compound & case & functional & remark & result \\
\hline
free-standing (112) slab of tetragonal (P42/nmc) ZrO$_2$ with 12 cation layers & indices based on a 3.6 × 3.6 × 5.2 Å unit cell, bare surfaces & r2SCAN+rVV10 & not checked against measurements; it may have no barrier to the lower form; only metastable & γ$_{surf}$ (mean of both faces) 1.91 J/m^2; energy with respect to the bulk monoclinic (P21/c) phase 427.9 meV per cation; energy relative to the most stable structure found for this film 28 meV per cation; absolute vacuum-level difference between the two surfaces 0.00 eV \\
antipolar o-Hf$_{0.5}$Zr$_{0.5}$O$_2$ (100) film (Pbca, freestanding, 6 cation layers thick) & Miller indices referred to a 10.0 × 5.2 × 5.1 Å cell, alternating Hf and Zr planes, 1 HCl adsorbed per 27 Å² cell on each surface & r2SCAN+rVV10 & not checked against measurements & γ$_{surf}$ (mean of both faces, relative to the crystal and free HCl at 0 K) 0.90 J/m^2; E − E$_{ref}$ (ref.: bulk monoclinic P21/c with isolated HCl at 0 K) 268.4 meV per cation; ΔE$_{bulk}$ of the parent phase relative to the m-phase (P21/c) 21.6 meV per cation \\